First-principles data

| formula | space group | theory | result |
|---|---|---|---|
| MoSn₃Ti₁₂ | No. 47 | r2SCAN meta-GGA | shortest Ti–Ti bond length 2.49 Å; NN Ti–Mo separation 2.72 Å; NN Ti–Sn separation 2.87 Å |
| Sc4Mo2In3C3 | C2/c | r2SCAN meta-GGA | NN Mo–C separation 2.09 Å; NN Sc–C separation 2.27 Å; shortest In–In bond length 2.98 Å |
| AgS₅Sb₃ | No. 12 | r2SCAN meta-GGA | NN Sb–S separation 2.49 Å; NN Ag–S separation 2.55 Å |
| Br₈Cu₂MoRb | No. 2 | r2SCAN+U+rVV10 | NN Cu–Br separation 2.43 Å; NN Mo–Br separation 2.60 Å; NN Rb–Br separation 3.54 Å |
| Sc4Zn2InGa | R-3m | r2SCAN meta-GGA | NN Sc–Ga separation 2.82 Å; NN Sc–Zn separation 2.88 Å; NN Sc–In separation 2.97 Å |
| AgAuMg₄Rh₂ | No. 166 | r2SCAN meta-GGA | NN Mg–Au separation 2.74 Å; NN Mg–Rh separation 2.74 Å; NN Mg–Ag separation 2.75 Å |
| Ta5Mn4Co | P4/mmm | r2SCAN meta-GGA | NN Ta–Mn separation 2.63 Å; NN Ta–Co separation 2.66 Å |
| I₃NPu₂ | No. 12 | r2SCAN+rVV10 | NN Pu–N separation 2.28 Å; NN Pu–I separation 3.14 Å |